r²SCAN gives Ti$_{4}$Pt$_{2}$C$_{3}$ (titanium platinum carbide) [No. 164] a modulus of elasticity in shear of 116 GPa and a Young's modulus of 297 GPa. r²SCAN+rVV10 predicts that Hg1 Li1 Na1 S4 Si1 [No. 82] has a modulus of elasticity in shear of 13 GPa and a Young's modulus of 36 GPa. r²SCAN gives Sr2CeRuO6 [P21/c] a modulus of elasticity in shear of 56 GPa and a Young's modulus of 148 GPa. r²SCAN+rVV10 gives Ba6P2S3 [P-3m1] a modulus of elasticity in shear of 19 GPa and a Young's modulus of 49 GPa. r²SCAN+rVV10 predicts that ordered Sc$_{1.5}$Al$_{0.5}$N [No. 194] has a modulus of elasticity in shear of 102 GPa and a Young's modulus of 245 GPa. r²SCAN gives TaHg2Ga [P4/mmm] a modulus of elasticity in shear of 42 GPa and a Young's modulus of 113 GPa. r²SCAN+rVV10 predicts that PbCd2Te4 [I-42m] has a modulus of elasticity in shear of 9 GPa and a Young's modulus of 23 GPa. r²SCAN gives B2 C2 W3 [No. 194] a modulus of elasticity in shear of 230 GPa and a Young's modulus of 570 GPa. r²SCAN predicts that Nb$_{4}$Rh$_{17}$Te$_{4}$ (niobium rhodium telluride) [No. 38] has a modulus of elasticity in shear of 69 GPa and a Young's modulus of 178 GPa. r²SCAN+rVV10 predicts that As2 S2 Se1 [No. 12] has a modulus of elasticity in shear of 17 GPa and a Young's modulus of 41 GPa. r²SCAN gives the Pd-Cd compound Pd$_{5}$Cd [No. 12] a modulus of elasticity in shear of 48 GPa and a Young's modulus of 130 GPa. r²SCAN predicts that the La-Tl compound La$_{3}$Tl$_{2}$ [No. 127] has a modulus of elasticity in shear of 20 GPa and a Young's modulus of 53 GPa. r²SCAN predicts that Lu$_{2}$Hf$_{3}$N$_{6}$ (lutetium hafnium nitride) [No. 12] has a modulus of elasticity in shear of 139 GPa and a Young's modulus of 335 GPa. r²SCAN+rVV10 gives Al2 Ga3 Li1 Se6 Te2 [No. 5] a modulus of elasticity in shear of 22 GPa and a Young's modulus of 56 GPa. r²SCAN gives SrCaU2O8 [P21/m] a modulus of elasticity in shear of 60 GPa and a Young's modulus of 159 GPa. r²SCAN+rVV10 predicts that O8 S1 Se1 Sn1 [No. 147] has a modulus of elasticity in shear of 29 GPa and a Young's modulus of 70 GPa. r²SCAN gives the Ni-Pt-Ga compound Ni$_{3}$Pt$_{2}$Ga$_{10}$ [No. 166] a modulus of elasticity in shear of 32 GPa and a Young's modulus of 90 GPa. r²SCAN+rVV10 predicts that As1 Sc6 Se5 [No. 12] has a modulus of elasticity in shear of 49 GPa and a Young's modulus of 125 GPa. r²SCAN predicts that B2 Cs1 Pd15 S2 [No. 5] has a modulus of elasticity in shear of 24 GPa and a Young's modulus of 64 GPa. r²SCAN predicts that BaGd2O4 [Pnma] has a modulus of elasticity in shear of 57 GPa and a Young's modulus of 148 GPa. r²SCAN gives the Ti-Cu-Au compound Ti$_{4}$CuAu$_{3}$ [No. 99] a modulus of elasticity in shear of 68 GPa and a Young's modulus of 177 GPa. DFT-LDA gives GaTi$_{36}$O$_{18}$ (gallium titanium oxide) [No. 156] a modulus of elasticity in shear of 107 GPa and a Young's modulus of 273 GPa. r²SCAN predicts that CsSc2Zr2N5 [Cmmm] has a modulus of elasticity in shear of 73 GPa and a Young's modulus of 189 GPa. r²SCAN predicts that BaNd$_{2}$Sc$_{2}$O$_{7}$ (barium neodymium scandium oxide) [No. 136] has a modulus of elasticity in shear of 76 GPa and a Young's modulus of 194 GPa. r²SCAN gives HfCoGe (hafnium cobalt germanide) [No. 62] a modulus of elasticity in shear of 78 GPa and a Young's modulus of 202 GPa. r²SCAN gives Be1 Ge20 N40 Si10 [No. 6] a modulus of elasticity in shear of 103 GPa and a Young's modulus of 266 GPa. r²SCAN+rVV10 predicts that Na$_{2}$Ba$_{4}$C$_{12}$H$_{7}$ [No. 187] has a modulus of elasticity in shear of 54 GPa and a Young's modulus of 132 GPa. r²SCAN predicts that SrLaNiO$_{4}$ (strontium lanthanum nickel oxide) [No. 63] has a modulus of elasticity in shear of 83 GPa and a Young's modulus of 211 GPa. r²SCAN predicts that Cu$_{2}$O (copper oxide) [No. 141] has a modulus of elasticity in shear of 27 GPa and a Young's modulus of 73 GPa. When Cu2O (cuprite, Pn-3m) is measured, the shear modulus is 10.35 GPa and the Young's modulus is 30.12 GPa (293 K). r²SCAN gives Cu2 Ge1 Hg1 S3 Se1 [No. 8] a modulus of elasticity in shear of 28 GPa and a Young's modulus of 74 GPa. r²SCAN gives VFeB$_{6}$ (vanadium iron boride) [No. 59] a modulus of elasticity in shear of 202 GPa and a Young's modulus of 487 GPa. r²SCAN gives Ta3PbC2S2 [P63/mmc] a modulus of elasticity in shear of 48 GPa and a Young's modulus of 128 GPa.